CaAg2Ga in Pnma; r²SCAN+rVV10; average DOS within approximately ±0.4 eV of the Fermi level: 0.333 states/eV per atom
Pd$_{3}$S in Cmcm, Te-on-S substitution (Te$_{S}$), dopant: Te, 12.5%; r2SCAN meta-GGA; average DOS within approximately ±0.4 eV of the Fermi level: 0.492 states/eV per atom
AuP$_{8}$Pd$_{3}$ in R-3, S-on-P substitution (S$_{P}$) (next to 1 P and 3 Pd), dopant: S, 12.5%; vdW-DF-C09; average DOS within approximately ±0.4 eV of the Fermi level: 0.399 states/eV per atom
1T-NbSe2 in P-3m1, Pb substituting for Nb, 25% Pb; r2SCAN meta-GGA; average DOS within approximately ±0.4 eV of the Fermi level: 0.359 states/eV per atom
Ni$_{7}$Ti$_{5}$ in P-3m1, Pd-on-Ni substitution (Pd$_{Ni}$) (12-fold site), 1 of 21 replaced; HSE06 hybrid DFT; average DOS within approximately ±0.4 eV of the Fermi level: 0.790 states/eV per atom
B11 AuTi, Pd-on-Au substitution (Pd$_{Au}$), 1 of 16 replaced; MS0; average DOS within approximately ±0.4 eV of the Fermi level: 0.560 states/eV per atom
Ba$_{2}$Cu$_{3}$O$_{5}$ in C2/m, Li-on-Cu substitution (Li$_{Cu}$) (4-fold site), 1 of 15 replaced; r²SCAN+rVV10; average DOS within approximately ±0.4 eV of the Fermi level: 0.364 states/eV per atom
Se$_{3}$Ti$_{2}$ in R-3, Sn-on-Ti substitution (Sn$_{Ti}$) (site 3 of 3), dopant: Sn, 25%; DFT (PBEsol) (remark: doubtful: the average over energy may be far from the value at the Fermi level itself, and can even change the other way); average DOS within approximately ±0.4 eV of the Fermi level: 0.669 states/eV per atom
BCaIr in C2/m; HSE06 hybrid DFT; average DOS within approximately ±0.4 eV of the Fermi level: 0.202 states/eV per atom
Au$_{3}$In in Pm-3m, neutral C at an interstitial site (C$_{i}$), 32 atoms/cell; HSEsol; average DOS within approximately ±0.4 eV of the Fermi level: 0.278 states/eV per atom
Co$_{3}$Ga$_{4}$Mn in P4/mmm, Fe-on-Co substitution (Fe$_{Co}$) (8-fold site), 1 of 12 replaced; r2SCAN meta-GGA (remark: doubtful); average DOS within approximately ±0.4 eV of the Fermi level: 0.443 states/eV per atom; spin polarization near the Fermi level: -12.36 %; total spin moment m$_{s}$ of the cell: 8.403 μ_B; maximum spin magnetic moment on a single atom: 3.301 μ_B
Y4SiSe3 in I4/mmm, neutral Si-on-Se antisite (site 2 of 2), 32-atom cell; HSE06 hybrid DFT; average DOS within approximately ±0.4 eV of the Fermi level: 0.251 states/eV per atom
C$_{5}$Hf$_{2}$Nb$_{2}$Ti in R3m, W-on-Ti substitution (W$_{Ti}$), 1 of 4 replaced; DFT (PBEsol); average DOS within approximately ±0.4 eV of the Fermi level: 0.293 states/eV per atom
Co$_{8}$NbTa$_{2}$W in P3m1, neutral missing Co atom (v$_{Co}$) (site 4 of 4), 36 atoms/cell; r2SCAN meta-GGA; average DOS within approximately ±0.4 eV of the Fermi level: 1.096 states/eV per atom; spin polarization near the Fermi level: -21.35 %; total spin moment m$_{s}$ of the cell: 41.8 μ_B; maximum spin magnetic moment on a single atom: 1.832 μ_B
BiN$_{2}$Sc$_{4}$Sn in P-6m2; DFT-LDA; average DOS within approximately ±0.4 eV of the Fermi level: 0.442 states/eV per atom
AlAu$_{3}$Ba$_{2}$Zn$_{4}$ in P-4m2; HSE12; average DOS within approximately ±0.4 eV of the Fermi level: 0.400 states/eV per atom